Simulation summary

Q: What does DFT (LDA) give for A15 V3Pd [Pm-3n]?
A: The mean density of states in a window of roughly ±0.4 eV centred on E$_F$ is 1.352 states/eV per atom.

Q: What does DFT (r2SCAN) give for Zr3Ta3Ir2 [R32]?
A: The E$_{form}$ is -0.5 eV per atom.

Task: estimate the SCAN+rVV10 result for VMoW$_2$Te$_8$ [P3m1].
Answer: largest local spin magnetic moment μ$_{spin}$ 1.271 μB

Task: estimate the mBEEF result for a neutral Mg interstitial in Mg2In9Ga [P4/mmm] (24-atom cell, from the pure elements) (remark: doubtful: it includes the strain energy of another functional's geometry).
Answer: formation energy -0.3 eV

Task: estimate the DFT (LDA) result for BiNi$_2$LaAs(100) [P4/nmm] (8.8 Å thick) (remark: doubtful: it includes the strain energy of another functional's geometry).
Answer: E$_{surf}$ 1.1 J m-2

Task: estimate the optB88-vdW result for CuPt$_2$Co$_4$(11$\bar{2}$0) [R$\bar{3}$m] (5.2 Å thick) (remark: doubtful: it includes the strain energy of another functional's geometry).
Answer: E$_{surf}$ 2.3 J m-2

Task: estimate the r2SCAN+SOC result for ZnCaBa(110) [C2/m] (8.5 Å thick).
Answer: mean density of states in a window of roughly ±0.2 eV centred on E$_F$ 0.906 states/eV per atom

Q: What does SOGGA give for NbZrCo$_4$Ge$_4$ [Cmmm]?
A: The E$_{form}$ is -0.4 eV per atom.

Q: What does r2SCAN+rVV10 give for PtTl$_2$Cl$_5$Br(100) [I4mm] (10.4 Å thick)?
A: The E$_{surf}$ is 0.2 J m-2.

Q: What does DFT (r2SCAN) give for the $\mathrm{V_{Cu}}^{×}$ defect (site 2 of 2) in In$_2$Cu$_2$SiS$_6$ [Cc] (44 atoms/cell)?
A: The net μ$_{spin}$ per cell is 0.999 μB and the largest local spin magnetic moment μ$_{spin}$ is 0.191 μB.

Q: What does r2SCAN+rVV10 give for the $\mathrm{Ge_{As}}$ defect in AsOF [Cc] (substituted fraction x = 1/12)?
A: The calculated largest spacing between adjacent energy levels near the Fermi level is 2.462 eV and the calculated energy gap between occupied and unoccupied states is 1.683 eV.

Q: What does PET-OMat-S (machine-learned potential) give for CoRuCaSi$_2$(100) [I$\bar{4}$m2] (6.0 Å thick)?
A: The E$_{surf}$ is 1.8 J m-2.

Q: What does DFT (r2SCAN) give for the (110) surface of Rh3Cu7 [C2/m] (7.0 Å film)?
A: The E$_{surf}$ is 2.0 J m-2.

Task: estimate the DFT (PBEsol) result for AuZr$_2$C [Cmcm].
Answer: atomic volume 16 Å^3/atom

Task: estimate the DFT (LDA) result for Cu$_3$TiHf(100) [P4/nmm] (4.8 Å thick).
Answer: E$_{vac}$ − E$_F$ 3.7 eV

Task: estimate the r2SCAN+SOC result for the $\mathrm{V_{Pt}}^{×}$ defect (site 1 of 5) in Pt$_{14}$MoNb [P4/mmm] (32 atoms/cell).
Answer: mean density of states in a window of roughly ±0.4 eV centred on E$_F$ 0.909 states/eV per atom

Q: What does optB88-vdW give for In$_3$AuCo(11$\bar{2}$0) [P3m1] (9.0 Å thick) (remark: doubtful: it includes the strain energy of another functional's geometry)?
A: The E$_{surf}$ is 0.9 J m-2.

Task: estimate the hybrid DFT (HSE06) result for GeS2 [I-42d].
Answer: calculated largest spacing between adjacent energy levels near the Fermi level 3.785 eV and calculated energy gap between occupied and unoccupied states 3.785 eV
Measurements on GeS2 (phase not stated) find a band gap of 3.4 eV.

Task: estimate the DFT (PBEsol) result for the $\mathrm{V_{Pd}}^{×}$ defect (next to 12 Pd) in AgPd$_4$ [R$\bar{3}$m] (Pd-rich environment, 35 atoms per supercell).
Answer: formation energy 1.4 eV

Q: What does HISS give for calcium dialuminate [C2/c]?
A: The calculated largest spacing between adjacent energy levels near the Fermi level is 6.814 eV and the calculated energy gap between occupied and unoccupied states is 6.814 eV.

Task: estimate the DFT (r2SCAN) result for the $\mathrm{Pd_{Ni}}$ defect in NiPtRh$_2$ [P4/mmm] (substituted fraction x = 1/8).
Answer: unit-cell edge length a 3.777 angstrom, lattice parameter c 3.821 angstrom, average bond length at the dopant site (12 nearest neighbors) 2.717 angstrom and volumetric strain based on volume per atom 0.935 %

Q: What does DFT (r2SCAN) give for NiMoSrP$_2$(100) [I$\bar{4}$m2] (5.8 Å thick)?
A: The E$_{surf}$ is 1.5 J m-2.

Task: estimate the DFT (LDA) result for the $\mathrm{Bi_{Mn}}$ defect in Mn$_3$Ag$_4$Te$_8$ [R$\bar{3}$m] (substituted fraction x = 1/6) (remark: doubtful: it includes the strain energy of another functional's geometry).
Answer: ΔE$_{sub}$ 0.5 eV

Q: What does DFT (LDA) give for strontium metavanadate(110) [C2/m] (6.7 Å thick)?
A: The E$_{surf}$ is 0.6 J m-2.